Calculated properties

We ran DFT-r2SCAN on CoMgCr4O8 (F-43m) (remark: not the ground state; doubtful: it includes the strain energy of another functional's geometry) and found that its ΔEf is -2.38 eV/atom.
We ran DFT-PBE on tetragonal Hf4NiGa5 (P4/m, No. 83) and found that its lattice constant a is 6.592 Å and its length of lattice vector c is 4.002 Å.
When K2NiF4-type Ca2SiO4 is calculated with DFT-PBE, the static dielectric constant κ is 17.4.
When trigonal Ge15Si (P3m1, No. 156) is calculated with DFT-HSE06, the theoretical min. direct gap is 0.444 eV.
When tetragonal SnSi5 (I-4m2, No. 119) is calculated with PET-MAD-S 1.6 (machine-learned potential), the lowest zone-center optical phonon frequency (negative if imaginary) is 95.49 cm^-1.
When orthorhombic SnSi3CGe3 (Amm2, No. 38) (-1% strain applied along the [010] axis) is calculated with SCAN, the theoretical bandgap energy is 0.00 eV.
When orthorhombic Li2FeO3 (Cmc21, No. 36) (+2% (100) biaxial strain) is calculated with DFT-PBEsol, the volume is 10.8 Å³ per atom.
We ran DFT-PBE on cubic Mg2TlGa (F-43m, No. 216) and found that its volume is 23.4 Å³ per atom.
When YGaAl4N6 (Cm) (+4.5% biaxial strain in the (100) plane, other dimensions held) is calculated with GLLB-SC, the mh* (harmonic average over directions) is 1.704 m0.
When Si7Ge (P-43m) is calculated with DFT (LDA), the theoretical bandgap energy is 0.31 eV.
When monoclinic In2Si2O7 (C2/m, No. 12) (+3% (100) biaxial strain) is calculated with HSE06@PBE, the theoretical min. direct gap is 4.622 eV.
When tetragonal RuNiPtAl2 (I4mm, No. 107) is calculated with DFT-PBE, the DOS within ~0.2 eV of EF is 1.153 states/eV per atom.